1. ordered Mg0.75Zn0.25O [#65], -0.8% uniaxial strain parallel to [010]: PBE (remark: doubtful) mh* (harmonic average over directions) 1.536 mₑ
2. ordered W0.75Mo0.25Se2 [#25], -1.6% uniaxial strain parallel to [100]: rev-vdW-DF2 mh* (harmonic average over directions) 0.979 mₑ, E_strained − E_unstrained 3.220 meV atom⁻¹, uniaxial tensile stress (negative in compression) -3.089 GPa
3. ordered Hf0.75Ti0.25O2 [#71], +2.25% biaxial strain parallel to (001), zero out-of-plane strain: PBE mh* (harmonic average over directions) 2.011 mₑ
4. InPS4 [#82], +2% uniaxial strain parallel to [100]: GLLB-SC (remark: doubtful) mh* (harmonic average over directions) 1.050 mₑ